- fluorinated m-HfO2(-111) with 18.3 F/nm², ligand transfer F* + SiCl4 → Cl* + SiFCl3, which hands Cl to a top Hf atom (originally bonded to 5 F and 3 O), A = 1.31 nm² per surface cell: transition-state theory on ωB97M-V//r2SCAN+rVV10 (remark: r2SCAN+rVV10 missed its lab check on barriers; the starting site has a lower form; the surface is metastable, as it has a lower form) log10 of the rate of passing over the activation barrier in s⁻¹ per available site, gas reactant at 1 Torr, 150 °C -7.6, log10 of the rate of passing over the activation barrier in s⁻¹ per available site, gas reactant at 1 Torr, 250 °C -6.1, log10 of the rate of passing over the activation barrier in s⁻¹ per available site, gas reactant at 1 Torr, 350 °C -5.0, common logarithm of the elementary-step rate constant in s⁻¹ at 150 °C, referenced to the adsorbed state -2.0, common logarithm of the elementary-step rate constant in s⁻¹ at 250 °C, referenced to the adsorbed state 0.5, common logarithm of the elementary-step rate constant in s⁻¹ at 350 °C, referenced to the adsorbed state 2.2
- ordered Hf0.5Zr0.5O2 [P21], Si at the O position (Si_O), ordered alloy, 2a site coordinated by 2 Zr, 1 Hf and 1 O at an average distance of 2.21 Å: HSE06 d_min(Si–O), q = +6 1.75 Å, displacement of Si from the lattice site in charge state +6 2.34 Å, d_min(Si–O), q = +2 1.72 Å, displacement of Si from the lattice site in charge state +2 1.14 Å, d_min(Si–O), q = +1 1.81 Å, displacement of Si from the lattice site in charge state +1 1.06 Å
- isolated system of one neutral molybdenum atom and one neutral osmium atom, spin-polarized (unrestricted), lowest state found: scalar-relativistic MP2 (remark: less sure, as one determinant describes the pair poorly; unlike r2SCAN's) number of unpaired electrons (nα − nβ) at r = 1.6 Å 0.00, number of unpaired electrons (nα − nβ) at r = 1.8 Å 0.00
- amorphous InGaZnO4 with an areal OH density of 6.9 groups/nm², reaction O-H* + SiH3(NiPr2) → O-SiH3* + HNiPr2 (first ligand exchange), lateral cell area of 1.16 nm²: r2SCAN+rVV10 (remark: one patch of a glass that a learned potential made) zero-point vibrational energy (ZPVE) correction to the barrier height, measured from the adsorbed state 0.02 eV, zero-point energy correction to the transition-state energy relative to the separated reactants 0.04 eV, ΔE_ZPE of adsorption, prior to reaction 0.02 eV, zero-point vibrational energy (ZPVE) correction to the reaction energy between separated reactants and separated products 0.04 eV
- amorphous InZnO_x (In/Zn = 1/3), O atom (neighbours Zn at 1.91 Å (which has 3 O), Zn at 2.00 Å (4 O), Zn at 2.01 Å (4 O), In at 2.14 Å (5 O); 3.08 Å from the defect) at an O vacancy (charge +2; the missing O was bonded to 2 In and 2 Zn; nearest metals In at 2.2 Å, Zn at 2.5 Å, Zn at 2.5 Å, In at 2.7 Å and In at 3.2 Å): LAK ΔSCF on r2SCAN geometries (remark: not checked against measurements; a learned potential made the glass; without the cell's charged background, about 0.2 eV higher per unit of positive charge) O 1s XPS binding energy shift vs. the mean over O atoms in the defect-free film 0.50 eV
- single Cu self-adatom on Cu(110) under 1.5% biaxial tension: transition-state theory on PBEsol with r2SCAN+rVV10's prefactor (remark: not checked against measurements; the prefactor is assumed, and may be tenfold off) adatom-surface atom exchange rate per path at 25 °C 270000 s⁻¹, adatom-surface atom exchange rate per path at 100 °C 6.8e+06 s⁻¹, adatom-surface atom exchange rate per path at 250 °C 2.6e+08 s⁻¹, adatom-surface atom exchange rate per path at 400 °C 2e+09 s⁻¹
- Rh(cod)Cp adsorbed on Rh(111) precovered with 10.2 H per nm², 1.57 nm² cell, cod: 1,5-cyclooctadiene: rev-vdW-DF2 shortest C-Rh distance (adsorbate C, surface Rh) 2.17 Å, maximum Rh-C bond length within the adsorbate 2.40 Å, longest intra-adsorbate C-C bond length 1.54 Å
- V_O + 2 F near the a-Al2O3/a-In3GaZn2O8 interface, distance from interface 1 into the amorphous In3GaZn2O8: 0.4 Å: HISS (remark: one site in one model; a lower structure may be missing; not checked against measurements) energy required to remove 2 F as free atoms, with EF at the VBM of amorphous In3GaZn2O8 3.06 eV, total binding energy with respect to 2 isolated F atoms (positive = stable), Fermi level at the middle of the a-In3GaZn2O8 band gap 6.25 eV, binding energy of 2 F relative to free atoms (positive = bound), with the Fermi level at the conduction band minimum of amorphous In3GaZn2O8 9.43 eV
- clean (110) facet of W, reaction Mo(NMe2)4 → Mo(NMe2)3* + NMe2* (Mo(NMe2)4 = tetrakis(dimethylamido)molybdenum) at a full inhibitor layer of aniline (bound by aniline → C6H6N* + ½ H2; 2.0 per nm²), slab cell with a surface area of 1.48 nm²: r2SCAN+rVV10 (remark: its electronic state is in doubt) Bader partial charge on the reacting Mo atom in the transition-state structure 1.53 e, Bader partial charge on the reacting N atom in the transition-state structure -1.17 e
- Zr-substituted wurtzite AlN (cation-site fraction 6.25%) with compensating cation vacancies (cation-site fraction 2.08%), unstressed single-domain crystal, disorder represented by a single Al44Zr3N48 quasirandom cell: HSE06 (remark: not checked against measurements) elastic constant C11 369 GPa, elastic constant C12 144 GPa, elastic constant C13 113 GPa, elastic constant C33 314 GPa, elastic constant C44 115 GPa
- interstitial C near the interface of SiO2 on the polar faces of 4H-SiC, 6.1 Å into the 4H-SiC from interface 2, the C face, (000-1), of 4H-SiC against SiO2, bonded to 1 C + 2 Si at charge +2, bonded to 4 Si at charge -2: HSE06 (remark: one site in one model; a lower state of another sort isn't counted; the defect moves or rebonds away from this site; this method missed its lab check) Fermi level above the amorphous SiO2 VBM at which charge states -1 and -2 have equal formation energy 5.14 eV, depth of the (-1/-2) defect level below the conduction band edge of amorphous SiO2 2.33 eV
- GaN(10-10), with one NH2 on each top Ga and one H on each top N, surface N atom (bonded to H and Ga, and to Hf of the adsorbate; accepting an H bond from N, donating an H bond to N; level with the adsorbate-free surface's top heavy atom) beside the adsorbed product of the step N-H* + HfCl4 → N-HfCl3* + HCl, coverage 1.01 per nm²: HSE06 ΔSCF on r2SCAN+rVV10 geometries (remark: its lab check passed, but had no case like this; the product may have lower forms) N 1s core-electron binding energy (CEBE) from the adsorbate-free substrate's vacuum level on a scale anchored to one measured line 400.92 eV, N 1s relative binding energy (substrate line set to zero) -0.26 eV
- fluorinated wurtzite ZnO(10-10), with 11.9 F per nm², reaction Zn* + F* + Si(CH3)3(OCH3)(g) → Zn(OCH3)* + SiF(CH3)3(g) at a top Zn atom (originally bonded to 4 F and 1 O), 1.34 nm² cell: HSE06-D3(BJ)//r2SCAN+rVV10 (remark: not checked against measurements; the surface is metastable, as it has a lower form) ligand uptake energy (negative = exothermic) -0.57 eV
- gas-phase dissociation BHEt2 → BHEt + C2H5: r2SCAN-D4//ωB97X-D3(BJ) (remark: not checked against measurements) 0 K bond dissociation energy 3.94 eV
- Cu2O(100) with 5.6 bridging OH/nm² (model of native copper oxide), reaction [C4H9O3P]H* + Hf(NMe2)4 → [C4H9O3P]Hf(NMe2)3* + HNMe2 (Hf(NMe2)4 = tetrakis(dimethylamido)hafnium) at a full inhibitor layer of butylphosphonic acid (bound by BuPO3H2 + OH* → PC4H10O3* + H2O; 5.6 per nm²), less one molecule per cell,, slab cell with a surface area of 1.43 nm²: rev-vdW-DF2//r2SCAN+rVV10 (remark: not checked against measurements; a surface atom is drawn up, over an unknown barrier; its electronic state is in doubt; other bonds change too; the reference layer relaxed to a lower form) ΔE_rxn (separated reactants → adsorbed products) -0.25 eV, net reaction energy with reactants and products at infinite separation 0.18 eV
- intermediate in the gas-phase ligand-exchange reaction CuI + Zn(C2H5)2 → Cu(C2H5) + Zn(C2H5)I, off-path singlet with both the original and the newly formed bonds: ωB97X-D3(BJ) entropy relative to the separated reactants at 298 K and 1 bar -149.4 J/(mol K), additional inter-reactant Cu–Zn bond distance 2.34 Å, Mayer bond order of the additional Cu–Zn bond between the two reactants 0.26, sum of Hirshfeld charges on the atoms of the first reactant 0.02 e